DFT results

Ti8Fe2ZnCd [I4/mmm] (+0.75% uniaxial strain along [001]) was studied in PBEsol, where its density of states within about 0.4 eV of the Fermi level equals 0.813 states/eV per atom, its energy relative to the unstrained cell equals 0.315 meV/atom and its uniaxial stress, positive in tension equals 0.752 GPa.

intermetallic VRu [P4/nmm, #129] was studied in LAK, where its density of states within about 0.2 eV of the Fermi level equals 0.772 states/eV per atom and its mean Fermi velocity equals 3.889 10⁵ m/s.

Within PET-OMAD-S (machine-learned potential), intermetallic ZrScRh10 [C2/m, #12] (-1.5% strain applied along the [100] axis) is found to have a lowest optical phonon at the zone centre (negative if imaginary) of 93.48 cm⁻¹.

Within PBEsol, Co3Ga2Ge2 [Immm] is found to have a bulk modulus of 161 GPa.

Within optB88-vdW, yttrium gallium telluride (YGaTe3) [Cmc21, #36] is found to have a formation energy of -0.90 eV/atom.

Within BEEF-vdW, intermetallic CsCdBi [P4/nmm, #129] ([100]–[001] shear strain: +1.8%) is found to have a density of states within about 0.2 eV of the Fermi level of 0.138 states/eV per atom.

Within PBEsol0, YScInGaN4 [Pm, #6] (remark: doubtful: it includes the strain energy of another functional's geometry) is found to have an energy of mixing from Sc2InGaN4 and Y2InGaN4 in the Amm2 structure of 13.72 meV/atom.

PbZnSeTe [Cc, #9] was studied in LDA, where its volume equals 27.6 Å³/atom.

Sn5GeSi4C2 [Cm, #8] was studied in HSE06, where its energy of mixing from Ge3Si2C and Sn3Si2C in the Imm2 structure equals 50.42 meV/atom.

magnesium silver chloride (MgAgCl3) [R-3, #148] ((0001) in-plane biaxial strain of +3%) was studied in HSE06, where its calculated band gap equals 4.67 eV.

Cd2InSbO6 [R3] was studied in PET-OMat-S (machine-learned potential) (remark: without LO-TO splitting), where its highest zone-center phonon frequency equals 653 cm-1.

Within PBEsol, Sr4Ga6O12Te [I-43m, #217] is found to have a mean electron effective mass of 0.37 m_e.

CuAlSeS [Cm, #8] was studied in HSEsol, where its volume equals 19.8 Å³/atom.

Within HSE06, ordered In0.6Al0.4As [R3m, #160] (under an applied pressure of 4 GPa) is found to have a calculated smallest direct gap of 1.334 eV.

Within r²SCAN, InAl4As4P [R3m, #160] is found to have a mean electron effective mass of 0.34 m_e.

Within LDA, Bi2O2Se (bismuth oxyselenide) [I4/mmm, #139] ((100) in-plane biaxial strain of +3%, no out-of-plane cell relaxation) is found to have a lowest optical phonon at the zone centre (negative if imaginary) of -48.37 cm⁻¹.

strontium zinc silver phosphide (Sr2ZnAgP2) [P-6m2, #187] was studied in PBEsol, where its density of states within about 0.2 eV of the Fermi level equals 0.557 states/eV per atom, its shear modulus (Hill average) equals 29.27 GPa, its Young's modulus (Hill average) equals 75.30 GPa, its elastic constant C11 equals 110.6 GPa, its elastic constant C12 equals 53.56 GPa and its elastic constant C13 equals 37.59 GPa.

Within PBEsol, rubidium sodium hydride (RbNa2H3) [Immm, #71] (+1.5% strain along [001], no Poisson relaxation) is found to have an energy relative to the unstrained cell of 0.438 meV/atom and a uniaxial stress, positive in tension of 0.511 GPa.

intermetallic MgTi2Ta [Cmmm, #65] was studied in r²SCAN, where its density of states within about 0.2 eV of the Fermi level equals 1.139 states/eV per atom, its mean Fermi velocity equals 2.580 10⁵ m/s, its Drude plasma energy (mean over directions) equals 3.905 eV and its resistivity times mean free path, ρλ (mean over directions) equals 11.53 10⁻¹⁶ Ω m².

intermetallic PtIr2Cu [P4/mmm, #123] was studied in HSE06, where its bulk modulus equals 274 GPa.

Within PET-MAD-S 1.6 (machine-learned potential), CsBrF2 [P63/mmc, #194] is found to have a volume of 30.9 Å³/atom.

intermetallic Hf3Ru2Ni [P4/mmm, #123] was studied in r2SCAN+rVV10 (remark: doubtful: it includes the strain energy of another functional's geometry), where its formation energy equals -0.70 eV/atom.

MgMoN2 [P63/mmc] (-1.5% biaxial strain in the (10-10) plane) was studied in HSE06, where its calculated band gap equals 1.23 eV.

Ti3VC2As2 [P3m1, #156] was studied in PBEsol, where its density of states within about 0.2 eV of the Fermi level equals 0.508 states/eV per atom, its shear modulus (Hill average) equals 90.91 GPa, its Young's modulus (Hill average) equals 235.3 GPa, its elastic constant C11 equals 259.8 GPa, its elastic constant C12 equals 162.7 GPa and its elastic constant C13 equals 137.1 GPa.